* CdAl2P4H4 (space group I-4, No. 82), carriers: holes: HSE m_h* in the lightest direction (HSE06) 0.93 m_0, largest eigenvalue of the HSE06 hole effective mass tensor 0.95 m_0, assured valence-band density of states effective mass at the HSE06 level 1.35 m_0, p-type Fermi surface complexity factor calculated with the HSE06 hybrid functional 1.7, assured valence-band Fermi surface complexity factor N_v*K* from HSE06 1.7, HSE06 minimum direct VB1–VB2 splitting near the VBM 0.04 eV
* Sr2TaO4 (space group I4/mmm, No. 139), neutral O-site vacancy (VO), O-rich: r²SCAN E_f 5.43 eV
* Cd4ZnO5(310) surface (space group I4/m, No. 87): r2SCAN+rVV10 ionization potential 5.01 eV
* Sc6Rh8Pb3 (space group P-3m1, No. 164): r²SCAN magnetic moment 0.00 Bohr magnetons per atom
* W3IrC2 (space group P-6m2, No. 187): r²SCAN density 17.72 g/cm3, formation energy with respect to competing phases 48 meV per atom, E_coh per atom 7.88 eV per atom, DOS at the Fermi level 0.24 per eV per atom
* Ga4Al2O9 (space group C2/m, No. 12): HSE ΔE_f -2.33 eV per atom
* Ba11Ca6MgB12N24 (space group Cm, No. 8): HSE calculated E_gap 3.33 eV
* LiMgCu4 (space group F-43m, No. 216): GGA-PBEsol ΔE_f -0.09 eV per atom
* MgZn3Te4 (space group I-42m, No. 121), H interstitial (H_i): r2SCAN+rVV10, against HSE06's band edges donor ionization energy 1.42 eV, acceptor transition level relative to the valence band maximum 1.04 eV, min(E_T − E_V, E_C − E_T) for the deepest defect level 1.04 eV, formation energy of interstitial H⁺ with the Fermi level at the valence band maximum 1.08 eV
* ZrW2O8 (space group C2, No. 5): r2SCAN+rVV10 density 6.98 g/cm3, formation energy with respect to competing phases 106 meV per atom, E_coh per atom 6.77 eV per atom [measured: ZrW2O8 (cubic, P213): density = 5210 kg/m³]
* Dy3(SeO3)4F(10-11) surface (space group P63mc, No. 186): r²SCAN (remark: may be polar) surface energy 0.58 J/m^2
* CuMg15O16 (space group I4/mmm, No. 139): r2SCAN+U cell volume per atom 9.3 Å3/atom
* CsNb3O6 (space group P-62m, No. 189): r2SCAN+rVV10 μ_0M_s 0.00 T
* Zr3Ti3Mo4Te3Se7S10 (space group P3, No. 143): r2SCAN+rVV10 density 5.00 g/cm3, E_coh per atom 4.99 eV per atom, DOS at the Fermi level 0.114 per eV per atom
* AcInO3 (space group P63cm, No. 185): HSE calculated minimum direct band gap 3.41 eV, calculated energy gap including spin-orbit interaction 3.24 eV
* Ta2O5 (space group C2/c, No. 15): r²SCAN ΔE_f -3.09 eV per atom [measured: Ta2O5 (β, orthorhombic): formation enthalpy = -2047.3 kJ/mol]